DFT results

FeAsS in No. 14, (001) surface plane, 5.3 Å film | PET-OMat-S (machine-learned potential) | surface formation energy: 0.87 J/m2
Na3AgIn2 in Fd-3m, Cd substituting for Ag, 1 in 4 | AM05 (remark: doubtful: it includes the strain energy of another functional's geometry) | energy of substitution: 0.02 eV
SnSi4C5 in R3m, neutral C interstitial, 30-atom cell | PW91 | total spin magnetic moment of the cell: 2 Bohr magnetons | maximum local spin moment: 0.237 Bohr magnetons
Ta2Nb2C3 in R3m, (11-20) surface, 7.8 Å film | r²SCAN | vacuum work function: 3.83 eV
SnGe<sub>4</sub> in No. 8 | r²SCAN | DOS within ~0.4 eV of E<sub>F</sub>: 0.034 states/eV per atom
CoNi2Si6 in Immm | GGA-PBEsol | DOS within ~0.4 eV of E<sub>F</sub>: 0.173 states/eV per atom
AlNbAs<sub>2</sub>Br<sub>2</sub> in No. 6, 2D sheet, 2 layers | HSE06@PBE (remark: doubtful) | EA: 4.87 eV
dhcp Al, neutral vacancy (site 1 of 2), 36-atom cell | SCAN | DOS within ~0.4 eV of E<sub>F</sub>: 0.405 states/eV per atom
LaScTaNbO<sub>8</sub> in No. 8 | r²SCAN (remark: doubtful: it includes the strain energy of another functional's geometry) | formation energy from the elements: -3.34 eV per atom
GaB3N2P2 in Cm | PET-OMAD-S (machine-learned potential) | cell volume per atom: 11.0 Å^3/atom
AlGaTeSe, sheet | HSEsol (remark: doubtful: it includes the strain energy of another functional's geometry) | enthalpy of mixing from the two-dimensional end members Al<sub>2</sub>TeSe and Ga<sub>2</sub>TeSe of the same structure type: -2.150 meV/atom
HgMg<sub>4</sub>ZnS<sub>4</sub>Se<sub>2</sub> in No. 8 | r²SCAN | lattice parameter a: 21.25 Å | b lattice parameter: 4.067 Å | c: 6.604 Å
MoReS<sub>3</sub>Te in No. 156, neutral tellurium vacancy, 24-atom cell, from the pure elements | SevenNet-0 (machine-learned potential) (remark: doubtful: it includes the strain energy of another functional's geometry) | defect formation energy: -1.07 eV
Pt<sub>2</sub>Al<sub>3</sub> in No. 164, neutral aluminum vacancy (6-fold site), 45-atom cell, Al-rich | PET-MAD-S 1.6 (machine-learned potential) | defect formation energy: 2.30 eV
WMoTe4 in Pmn21, sheet, 1 layer | PBE+D3(BJ) | electronic density of states at the Fermi level N(E<sub>F</sub>): 0.193 states/eV per atom
CoAuGe<sub>2</sub> in No. 31, (100) surface plane, 5.5 Å film | GGA-PBE | computed band gap: 0.00 eV